Simulation summary

With ωB97M-V/SMD//B3LYP-D4 with 12 explicit outer waters, we obtain for aqueous [Ru(NO3)(OH)3(H2O)2] (octahedral, triplet, ligand bound by 1 O; ligand, in any protonation state: nitrate) a total intrinsic atomic orbital charge on the outer waters of 0.15 e.
Calculations on aqueous [Pt(NH3)(OH)4(H2O)] (octahedral, singlet) with ωB97M-V/SMD//B3LYP-D4 with 12 explicit outer waters yield a total intrinsic atomic orbital charge on the outer waters of -0.23 e.